Simulation summary

compound, space group, system, functional, remark, result
ZrCl, -, "neutral Cl-on-Zr antisite in a sheet, 36-atom cell", HSE, doubtful, WF 4.50 eV
FeCo4, R-3m, -, GGA-PBEsol, -, volume per atom 10.7 Å³/atom
CaMg2Cu2, I4/mmm, "Co substituting for Cu, 1 in 10", r²SCAN, -, length of lattice vector a 4.189 Å; length of lattice vector c 11.53 Å; average distance from the dopant site to its nearest neighbor 2.296 Å; relative change in volume per atom -1.024 %
VMoPt4Si6, Pm, "neutral vanadium antisite on the platinum site (site 3 of 4), 24-site supercell", r²SCAN, -, electronic density of states near the Fermi level (within about 0.4 eV) 0.313 states/eV per atom
WMoAl2N4, P3m1, "(11-20) surface, 7.5 Å film", HISS, doubtful: it includes the strain energy of another functional's geometry, surface formation energy 1.60 J/m2
SrNiCuSi, R3m, "(11-20) surface, 4.0 Å film", r²SCAN, -, mean nearest-neighbour distance 2.429 Å; film thickness measured between the outermost atomic centers 2.227 Å; minimum interatomic distance 2.198 Å
SnZnSSe, -, "Br_Se in a sheet, 25% Br-doped", r2SCAN+rVV10, -, computed largest Eg near the Fermi energy 0.671 eV; computed E_gap (HOMO-LUMO) 0.323 eV
Ba2TiS3Se, Immm, "(010) face, t_film = 9.8 Å", HISS, -, computed direct band gap 1.785 eV
Fe13Si2, C2/m, -, HSE, doubtful: it includes the strain energy of another functional's geometry, ΔHf -0.02 eV atom⁻¹
AuAg3, C2/m, "(010) surface, 8.6 Å film", r2SCAN+D3(BJ), -, WF 4.31 eV
Hf2ZrN2O3, Amm2, -, r²SCAN, -, electron effective mass 1.24 mₑ
FeRh2Al3, P4/mmm, "(110) face, t_film = 4.1 Å", HSE, doubtful: it includes the strain energy of another functional's geometry, surface formation energy 1.75 J/m2